Calculated properties

Within HSE06-D3(BJ)//r2SCAN+rVV10, the etch step (*Ge)(*Si)SiCl2 + Cl2(g) → (*Si)SiCl3 + *GeCl (Cl2 breaking the Si-Ge back bond; once the site has reacted with 1 Cl2; Ge in place of one of the site's Si neighbours) on (2×1)-reconstructed Si(100) carrying one Cl on every dimer atom (in-plane supercell area: 1.18 nm2) (remark: not checked against measurements; includes the strain of a crowded layer) is found to have a pre-reaction adsorption energy, negative for a bound state of -0.19 eV and an E(product) − E(separated reactants) of -2.34 eV.